Calculations on a surface Ga atom (bonded to 3 As, and to Cl of the adsorbate; 0.4 Å below the adsorbate-free surface's top heavy atom; one of 2 alike) beside intact adsorbed TiCl4 on bare GaAs(110) (coverage 0.74 per nm²) with PBEsol ΔSCF on r2SCAN+rVV10 geometries (remark: its lab check passed, but had no case like this; its calibration, in a metal, may not carry over) yield an EB(Ga 2p3/2) (adsorbate-free surface E_vac = 0, calibrated to one experimental line) of 1121.96 eV.
With r2SCAN ΔSCF on r2SCAN+rVV10 geometries, we obtain for a surface Ga atom (bonded to 3 O, and to F of the adsorbate; 0.1 Å below the adsorbate-free surface's top heavy atom; Ga-O 1.80 to 1.88 Å, Ga-adsorbate F 1.89 Å) beside reacted HF (split into F (on Ga) and H (on O)) on bare (010)-oriented β-Ga2O3 surface (θ = 0.73 nm⁻²) (remark: its lab check passed, but had no case like this; the surface is metastable, as it has a lower form; its calibration, in a metal, may not carry over; other products may be lower) an EB(Ga 2p3/2) (adsorbate-free surface E_vac = 0, calibrated to one experimental line) of 1124.18 eV.